DFT results

We ran PET-OMat-S (machine-learned potential) on Co$_2$Mn$_4$PbSi in P$\bar{4}$m2 (remark: doubtful: it relaxed to a cell whose proportions differ from the given one's by over 8%) and found that its lowest optical phonon at the zone centre (negative if imaginary) is 102.4 cm⁻¹.
We ran DFT (LDA) on CuRu$_8$ in I4/mmm and found that its density of states within about 0.2 eV of the Fermi level is 0.897 states/eV per atom.